trigonal WCrN2 (P3m1), on the lattice of WMoN2 by DFT-PBE -> Drude plasma energy (along c) 1.363 eV, resistivity times mean free path, ρλ (mean over directions) 23.51 10⁻¹⁶ Ω m², resistivity times mean free path, ρλ (in the basal plane) 17.28 10⁻¹⁶ Ω m², resistivity times mean free path, ρλ (along c) 84.38 10⁻¹⁶ Ω m²